{"compound": "KZn4P2As", "space_group": "P4/mmm, no. 123", "method": "r²SCAN", "atomic volume [A^3/atom]": 20.7}
{"compound": "LiHfPtGa", "space_group": "F-43m, no. 216", "method": "LDA", "hole eff. mass (directional harmonic avg.) [m_e]": 0.640}
{"compound": "magnesium orthovanadate", "space_group": "Cmce, no. 64", "system": "biaxially strained by +0.5% in the (001) plane", "measured": "unstrained Mg3V2O8 (Cmce): optical gap = 3.85 eV (fundamental absorption boundary, optical absorption)", "method": "DD-RSH-CAM", "calculated band-gap energy [eV]": 6.96}
{"compound": "YCd2SbO6", "space_group": "R3", "method": "evGW0@r²SCAN", "calculated smallest valence-to-conduction band gap at the same k-point [eV]": 3.865}
{"compound": "Rb2Zn2H4ClF", "space_group": "I4/mmm", "method": "HSE06", "remark": "doubtful: it includes the strain energy of another functional's geometry", "formation energy [eV/atom]": -0.61}
{"compound": "CN", "space_group": "Pnnm, no. 58", "system": "biaxially strained by +2.4% in the (010) plane", "method": "PBEsol on HSE06 bands+SOC", "directionally averaged electron mobility at 300 K [cm2/V·s]": 48.69, "average electron mobility μe parallel to the strain plane at 300 K [cm2/V·s]": 30.95, "μe,⊥(300 K) along the strain-plane normal [cm2/V·s]": 84.17, "μh (300 K, directional average) [cm2/V·s]": 878.8, "in-plane averaged hole mobility μh (strained plane, T = 300 K) [cm2/V·s]": 556.0, "out-of-plane hole mobility at 300 K (normal to the strain plane) [cm2/V·s]": 1524}
{"compound": "Zn2Cd3In2S8", "space_group": "F222, no. 22", "method": "r²SCAN0", "remark": "doubtful: it includes the strain energy of another functional's geometry", "alloy formation enthalpy from the I-4m2 parent compounds Zn5In2S8 and Cd5In2S8 [meV/atom]": 6.892}
{"compound": "Ag2GeS2Te", "space_group": "Imm2, no. 44", "method": "r²SCAN", "atomic volume [A^3/atom]": 25.3}
{"compound": "TiTa2N", "space_group": "P4/nmm, no. 129", "system": "same cell size and shape as TiV2N", "method": "r²SCAN", "near-Fermi-level density of states (DOS, window half-width ≈ 0.2 eV) [states/eV per atom]": 0.478}
{"compound": "Cd2Zn4S3Te3", "space_group": "P3m1", "method": "PBEsol", "arithmetic mean of the Voigt and Reuss shear moduli [GPa]": 20.16, "VRH Young's modulus [GPa]": 53.91, "elastic stiffness c11 [GPa]": 82.34, "elastic stiffness c12 [GPa]": 41.84, "elastic stiffness c13 [GPa]": 36.04, "elastic stiffness c33 [GPa]": 103.9}
{"compound": "SrZrPt2Zn2", "space_group": "P-3m1, no. 164", "method": "HSE06", "K0 [GPa]": 80}
{"compound": "TlCdFI2", "space_group": "P2_1/m, no. 11", "method": "vdW-DF3-opt1", "formation energy [eV/atom]": -1.27}
{"compound": "B2 TiCo", "system": "strained +2.25% in shear between [001] and [110]", "method": "HSE06", "near-Fermi-level density of states (DOS, window half-width ≈ 0.2 eV) [states/eV per atom]": 0.302, "spin polarization around the Fermi energy [%]": 60.94, "maximum site-projected spin moment [μB]": 1.679}
{"compound": "Zr4ZnSn", "space_group": "I422, no. 97", "method": "r²SCAN", "formation energy [eV/atom]": -0.36}
{"compound": "BaAl2B2O7", "space_group": "R32, no. 155", "method": "PBEsol", "formation energy [eV/atom]": -2.87}
{"compound": "rock salt aluminum arsenide", "method": "WC", "near-Fermi-level density of states (DOS, window half-width ≈ 0.2 eV) [states/eV per atom]": 0.403, "Fermi velocity averaged over the Fermi surface [10⁵ m/s]": 7.546, "energy difference ΔE with respect to the zincblende phase [meV/atom]": 212.4}
{"compound": "K2MgTe2", "space_group": "Ibam", "method": "PET-OMAD-S+D3(BJ) (machine-learned potential)", "lowest Γ-point phonon frequency excluding acoustic modes (imaginary reported as negative) [cm-1]": 46.96}
{"compound": "In2Ga2AsSbP2", "space_group": "Pm, no. 6", "system": "P = 1 GPa", "method": "HSE06", "lowest Γ-point phonon frequency excluding acoustic modes (imaginary reported as negative) [cm-1]": 48.38}
{"compound": "TiNbAl4", "space_group": "Amm2, no. 38", "method": "HSE12", "atomic volume [A^3/atom]": 15.7}
{"compound": "In2Al2P3As", "space_group": "P-4m2, no. 115", "system": "same cell size and shape as In2Ga2P3As", "method": "PBEsol", "lowest Γ-point phonon frequency excluding acoustic modes (imaginary reported as negative) [cm-1]": 48.54}
{"compound": "InGaAlAs3", "space_group": "Cm", "method": "AM05", "calculated band-gap energy [eV]": 0.54}
{"compound": "Ba2MnTeO6", "space_group": "Fm-3m, no. 225", "system": "biaxially strained by +1.5% in the (001) plane", "method": "HSE06", "remark": "not the ground state", "ρ [g/cm³]": 6.512, "mean distance to the closest neighbouring atom [Å]": 2.148, "minimum distance from Mn to its nearest neighbors [Å]": 2.126, "maximum distance from Mn to its first-shell neighbors [Å]": 2.235, "strain along the (001) plane normal [%]": -1.380}
{"compound": "BaZnGaSn2", "space_group": "I-4m2, no. 119", "method": "PBEsol", "atomic volume [A^3/atom]": 26.1}
{"compound": "o-MAX TiMo2AlC2", "method": "optPBE-vdW", "near-Fermi-level density of states (DOS, window half-width ≈ 0.4 eV) [states/eV per atom]": 0.461}
{"compound": "PtCd5", "space_group": "P-6m2", "method": "PET-OMat-S (machine-learned potential)", "elastic stiffness c44 [GPa]": 10.09, "Poisson's ratio νH in the Hill approximation": 0.399, "longitudinal sound velocity vl (polycrystalline) [km/s]": 2.582, "polycrystalline shear wave velocity [km/s]": 1.058, "Debye temperature derived from elastic moduli [K]": 129.5}
{"compound": "CdBe3Se3Te", "space_group": "R3m", "method": "r²SCAN", "formation energy [eV/atom]": -0.69}
{"compound": "Sb4S3SeTe2", "space_group": "R3m, no. 160", "system": "strained +3.6% in shear between [11-20] and [1-100]", "method": "AK13", "calculated smallest valence-to-conduction band gap at the same k-point [eV]": 0.361}
{"compound": "AgCu2SbTe4", "space_group": "I-42m", "system": "+0.75% biaxial strain in the (110) plane", "method": "PBEsol", "lowest Γ-point phonon frequency excluding acoustic modes (imaginary reported as negative) [cm-1]": 40.01}
{"compound": "ScRhPt2", "space_group": "P4/mmm", "system": "on the lattice of ScRhAu2", "method": "HSE06", "calculated band-gap energy [eV]": 0.00}
{"compound": "Ca2SeS2", "space_group": "C2/m, no. 12", "method": "RPA@r²SCAN", "formation energy [eV/atom]": -1.78}
{"compound": "Fr2ZnH4", "space_group": "I4/mmm, no. 139", "method": "r²SCAN", "remark": "without LO-TO splitting", "top zone-centre optical mode [cm-1]": 1327}
{"compound": "Cd3HgS2Se2", "space_group": "R3m, no. 160", "system": "strained +2.25% in shear between [0001] and [11-20]", "method": "PBEsol", "remark": "doubtful: the gap is so narrow that the bands may be crossed or inverted", "calculated smallest valence-to-conduction band gap at the same k-point [eV]": 0.053}